Computed values

r²SCAN run on MgPd6In8 (R-3) finished: plasma energy = 5.15 eV, r.m.s. Fermi speed = 8.52 ×10⁵ m/s, resistivity–mean free path product (ρλ) = 16.8 ×10⁻¹⁶ Ω m², smallest principal plasma frequency = 4.67 eV, plasma frequency along the direction where it is highest = 5.37 eV, ρ × λ (best axis) = 16.1 ×10⁻¹⁶ Ω m²